## C22H22Cl2S2 (P-1, No. 2)
r2SCAN+rVV10 results
mean atoms-in-molecules (AIM) charge on C: -0.02 e
mean atoms-in-molecules (AIM) charge on H: 0.02 e
mean atoms-in-molecules (AIM) charge on S: 0.26 e
mean atoms-in-molecules (AIM) charge on Cl: -0.26 e

## CaCo(PO4)2 (C2/m)
r2SCAN+U results
mean atoms-in-molecules (AIM) charge on Ca: 1.69 e
mean atoms-in-molecules (AIM) charge on Co: 1.88 e
mean atoms-in-molecules (AIM) charge on P: 3.88 e
mean atoms-in-molecules (AIM) charge on O: -1.42 e

## Cr3Ni12In (P4/mmm, No. 123)
r²SCAN results
mean atoms-in-molecules (AIM) charge on Cr: 0.85 e
mean atoms-in-molecules (AIM) charge on Ni: -0.26 e
mean atoms-in-molecules (AIM) charge on In: 0.53 e

## MgHf2Cu6 (P6/mmm, No. 191)
r²SCAN results
mean atoms-in-molecules (AIM) charge on Mg: 1.58 e
mean atoms-in-molecules (AIM) charge on Hf: 1.39 e
mean atoms-in-molecules (AIM) charge on Cu: -0.73 e

## Zr2MoSi2 (P4/mbm, No. 127)
r²SCAN results
mean atoms-in-molecules (AIM) charge on Zr: 1.46 e
mean atoms-in-molecules (AIM) charge on Mo: -0.27 e
mean atoms-in-molecules (AIM) charge on Si: -1.32 e

## MnNiCuZn (F-43m)
r²SCAN results
mean atoms-in-molecules (AIM) charge on Mn: 0.64 e
mean atoms-in-molecules (AIM) charge on Ni: -0.46 e
mean atoms-in-molecules (AIM) charge on Cu: -0.31 e
mean atoms-in-molecules (AIM) charge on Zn: 0.13 e

## PdIn2 (I4/mcm)
r²SCAN results
mean atoms-in-molecules (AIM) charge on Pd: -0.72 e
mean atoms-in-molecules (AIM) charge on In: 0.36 e

## SrAg2O4 (I41/a, No. 88)
r²SCAN results
mean atoms-in-molecules (AIM) charge on Ag: 1.15 e
mean atoms-in-molecules (AIM) charge on Sr: 1.66 e
mean atoms-in-molecules (AIM) charge on O: -0.99 e

## Ba2P (Pnnm, No. 58)
r2SCAN+rVV10 results
mean atoms-in-molecules (AIM) charge on Ba: 1.00 e
mean atoms-in-molecules (AIM) charge on P: -2.00 e

## Sr4Cu2WMoO12 (P4/m)
r2SCAN+U results
mean atoms-in-molecules (AIM) charge on Sr: 1.65 e
mean atoms-in-molecules (AIM) charge on Cu: 1.28 e
mean atoms-in-molecules (AIM) charge on W: 3.16 e
mean atoms-in-molecules (AIM) charge on Mo: 2.88 e
mean atoms-in-molecules (AIM) charge on O: -1.27 e

## La3Pd2Cu3 (Cmcm, No. 63)
r²SCAN results
mean atoms-in-molecules (AIM) charge on La: 1.44 e
mean atoms-in-molecules (AIM) charge on Pd: -1.15 e
mean atoms-in-molecules (AIM) charge on Cu: -0.67 e

## C16H17NO2S (P-1, No. 2)
r2SCAN+rVV10 results
mean atoms-in-molecules (AIM) charge on C: -0.02 e
mean atoms-in-molecules (AIM) charge on H: 0.08 e
mean atoms-in-molecules (AIM) charge on O: -1.39 e
mean atoms-in-molecules (AIM) charge on N: -1.40 e
mean atoms-in-molecules (AIM) charge on S: 3.17 e

## CuPtSbS2 (Cmc21, No. 36)
r²SCAN results
mean atoms-in-molecules (AIM) charge on Cu: 0.57 e
mean atoms-in-molecules (AIM) charge on Pt: -0.28 e
mean atoms-in-molecules (AIM) charge on Sb: 1.01 e
mean atoms-in-molecules (AIM) charge on S: -0.65 e

## La2SnP (Cmcm, No. 63)
r2SCAN+rVV10 results
mean atoms-in-molecules (AIM) charge on La: 1.50 e
mean atoms-in-molecules (AIM) charge on Sn: -1.18 e
mean atoms-in-molecules (AIM) charge on P: -1.82 e

## Lu2Ti2O5Se2 (I4/mmm, No. 139)
r²SCAN results
mean atoms-in-molecules (AIM) charge on Lu: 2.06 e
mean atoms-in-molecules (AIM) charge on Ti: 2.32 e
mean atoms-in-molecules (AIM) charge on O: -1.26 e
mean atoms-in-molecules (AIM) charge on Se: -1.23 e

## Ti4Ta5Nb4 (C2/m, No. 12)
r²SCAN results
mean atoms-in-molecules (AIM) charge on Ti: 0.81 e
mean atoms-in-molecules (AIM) charge on Ta: -0.42 e
mean atoms-in-molecules (AIM) charge on Nb: -0.28 e

## PdPtZn (I4mm)
r²SCAN results
mean atoms-in-molecules (AIM) charge on Pd: -0.17 e
mean atoms-in-molecules (AIM) charge on Pt: -0.43 e
mean atoms-in-molecules (AIM) charge on Zn: 0.61 e

## LaZr2Ga2 (I4/mmm, No. 139)
r²SCAN results
mean atoms-in-molecules (AIM) charge on La: 1.43 e
mean atoms-in-molecules (AIM) charge on Zr: 0.76 e
mean atoms-in-molecules (AIM) charge on Ga: -1.48 e

## Na3FeS3 (P21/c, No. 14)
r²SCAN results
mean atoms-in-molecules (AIM) charge on Na: 0.86 e
mean atoms-in-molecules (AIM) charge on Fe: 1.13 e
mean atoms-in-molecules (AIM) charge on S: -1.24 e

## SmCu2In (Fm-3m, No. 225)
r²SCAN results
mean atoms-in-molecules (AIM) charge on Sm: 1.38 e
mean atoms-in-molecules (AIM) charge on Cu: -0.58 e
mean atoms-in-molecules (AIM) charge on In: -0.21 e

## CaGeBr4 (C2/m, No. 12)
r2SCAN+rVV10 results
mean atoms-in-molecules (AIM) charge on Ca: 1.55 e
mean atoms-in-molecules (AIM) charge on Ge: 1.00 e
mean atoms-in-molecules (AIM) charge on Br: -0.64 e

## NaNpI6 (R-3, No. 148)
r2SCAN+U results
mean atoms-in-molecules (AIM) charge on Na: 0.87 e
mean atoms-in-molecules (AIM) charge on Np: 1.89 e
mean atoms-in-molecules (AIM) charge on I: -0.46 e

## hcp Tm
r²SCAN results
mean atoms-in-molecules (AIM) charge on Tm: 0.04 e

## Ba3Pt2Bi7 (P2/m, No. 10)
r2SCAN+rVV10 results
mean atoms-in-molecules (AIM) charge on Ba: 1.27 e
mean atoms-in-molecules (AIM) charge on Pt: -1.03 e
mean atoms-in-molecules (AIM) charge on Bi: -0.25 e